DFT results

According to r²SCAN+U, Sr16Mn8O29 (space group P1) has a largest local moment of 3.19 μB, a μ_0M_s of 0.00 T and an energy of the lowest non-ferromagnetic order relative to the ferromagnetic state of -27 meV per magnetic atom.
According to DFT-r2SCAN, the (001) surface plane of calcio-olivine (Ca₂SiO₄) has a surface energy of 1.20 J m⁻².
At the r²SCAN+rVV10 level, tetragonal La₅PSe₄ (space group I4/mmm) shows a volumetric mass density of 6.18 g/cm3, a signed distance to the hull of all other phases (positive above) of 16 meV/atom, a cohesive energy per atom of 5.75 eV per atom and an electronic DOS g(E_F) of 0.53 per eV per atom.
At the r²SCAN with the RPA's correction level, a neutral O vacancy in PaSbO5 (space group C2/c) shows a V_O formation energy (RPA-corrected) of 3.85 eV.
According to DFT-r2SCAN, triclinic Mn₄Fe₃Ga₂ intermetallic (space group P1̄) has a modulus of elasticity in shear of 44 GPa and a modulus of elasticity of 116 GPa.
According to DFT-r2SCAN, the (111) surface plane of C54 TiGe₂ has a surface energy of 1.26 J m⁻².
According to DFT-r2SCAN, Ru3Rh (space group Pmmn) has a modulus of elasticity in shear of 177 GPa and a modulus of elasticity of 449 GPa.
At the DFT-r2SCAN level, monoclinic MgCu₄₇Sn₁₆ intermetallic (space group Cm) shows a calculated bandgap energy of 0.00 eV.
At the r²SCAN+rVV10 level, the (201̄) surface plane of monoclinic Ca₄Al₂Si₂O₁₁ (space group C2) shows a semi-local DFT electron affinity (EA) of 0.08 eV and a depth of the valence band maximum below the vacuum level in semilocal DFT of 5.63 eV.
According to DFT-r2SCAN, the (110) surface plane of orthorhombic GdPd₂Ga intermetallic (space group Pnma) has a surface energy of 1.29 J m⁻².
At the r²SCAN+rVV10 level, tetragonal Ag₂HgGeTe₄ (space group I4̄) shows a total magnetic moment per atom of 0.00 Bohr magnetons per atom.
At the r²SCAN+rVV10 level, trigonal La₂Mg₇ intermetallic (space group P3̄m1) shows a weighted surface energy γ̄ (Wulff shape) of 0.982 J m⁻², a flatness of the equilibrium crystal shape of 1, an elongation of the Wulff polyhedron of 1, an equilibrium morphology sphericity of 0.97 and a formation energy E_f of 5 nm NPs of 0.097 eV per atom.
At the the study of doping limits (r²SCAN, against HSE06's band edges) level, NiAs-type BaO (space group P63/mmc) shows a depth of the n-type pinning level below the bottom of the conduction band of -0.38 eV and a p-type doping limit above the VBM of 0.21 eV.
According to DFT-r2SCAN, Na2Pt3In (space group R-3m) has a modulus of elasticity in shear of 47 GPa and a modulus of elasticity of 124 GPa.
According to r²SCANh, triclinic Ca₁₆Ge₁₅O₄₈N (space group P1̄) has a ΔH_f of -2.31 eV per atom.
According to DFT-r2SCAN, the (101) surface plane of orthorhombic niobium iridium germanide NbIrGe (space group Pnma) has a work function φ of 4.24 eV.
At the DFT-r2SCAN level, the (010) surface plane of monoclinic CuAlSeS (space group Cc) shows an IP of 5.56 eV.
At the DFT-r2SCAN level, interstitial Al in Zr7O8N4 (space group P1) shows a volume change on inserting one Al atom of 12.5 Å³ and a Δμ_tot of the cell upon incorporation of a single Al atom of 0.00 μB.
At the DFT-r2SCAN level, rhombohedral rhodium selenide Rh₃Se₈ (space group R3̄) shows a total magnetic moment per atom of 0.00 Bohr magnetons per atom.
At the r²SCAN+U level, a Vac(O)[0] center in monoclinic manganese vanadium oxide Mn₂V₃O₈ (space group C2/m) shows a vacancy-induced Δμ_tot of 2 μB.
According to DFT-r2SCAN, the (001) surface plane of orthorhombic MgPd₂Sn₂ intermetallic (space group Pmmn) (remark: on the MgSn side of (001), nearest to Mg) has a r2SCAN CO₂(g) dissociative chemisorption barrier of 0.68 eV, an E_a(CO₂* dissociation, r2SCAN) of 1.69 eV, a CO₂ dissociation TS energy (r2SCAN) of 0.68 eV and an adsorption energy ΔE_ads of CO₂ dissociated into neighboring fragments, calculated with r2SCAN of 0.32 eV.
At the r²SCAN+rVV10 level, AgCuZnGeTe4 (space group I-4) shows a volumetric mass density of 6.00 g/cm3, a signed distance to the hull of all other phases (positive above) of 3 meV/atom and a cohesive energy per atom of 3.06 eV per atom.
At the DFT-HSE06 level, monoclinic calcium tin fluoride CaSn₂F₆ (space group P2₁/c) shows a calculated bandgap energy of 4.33 eV.
At the RPBE level, the (001) surface plane of orthorhombic La₂Cu₂Ga intermetallic (space group Immm) shows an adsorption energy of atomic hydrogen at the GGA-RPBE level of -0.52 eV, a RPBE-calculated adsorption energy E_ads for OH of -2.04 eV and a RPBE adsorption energy of H relative to that of OH of 1.52 eV.
According to DFT-r2SCAN, Heusler Ni₂TaGa has a ΔH_f of -0.36 eV per atom.
At the DFT-HSE06 level, Gd2OSe2 (space group Pnma) shows a calculated minimum direct band gap of 2.50 eV and a calculated SOC-corrected band gap of 2.41 eV.
At the DFT-r2SCAN level, tetragonal silver zinc gallium sulfide AgZn₂GaS₄ (space group I4̄2m) shows a hydrogenic donor ionization energy E_D of 35.6 meV, an effective donor Bohr radius a_D of 22.8 Å and an effective static dielectric constant seen by a point charge of 8.8.
According to DFT-r2SCAN, hexagonal Ta₁₆AgC₈As₇ (space group P6̄m2) has a modulus of elasticity in shear of 128 GPa and a modulus of elasticity of 323 GPa.
At the DFT-r2SCAN level, monoclinic cesium chromium sulfide CsCr₅S₈ (space group C2/m) shows a modulus of elasticity in shear of 40 GPa and a modulus of elasticity of 100 GPa.
According to r²SCAN+rVV10, rhombohedral yttrium zinc telluride Y₄ZnTe₃ (space group R3̄m) has a total magnetic moment per atom of 0.00 Bohr magnetons per atom.
According to DFT-r2SCAN, orthorhombic hafnium gallium carbide Hf₄GaC₂ (space group Cmcm) has an average volume per atom of 15.7 Å³ per atom.
At the DFT-r2SCAN level, hexagonal barium copper silicide BaCuSi (space group P6₃/mmc) shows a ΔH_f of -0.30 eV per atom.